Simulation summary

Compound & Theory & Remark & Energy of the singlet relative to the quintet [kJ/mol] \\
\hline
gaseous NiOCl2 & PBE0-D3(BJ)//ωB97X-D3(BJ) & the singlet is spin-contaminated, so the true gap may be twice this & 34.7 \\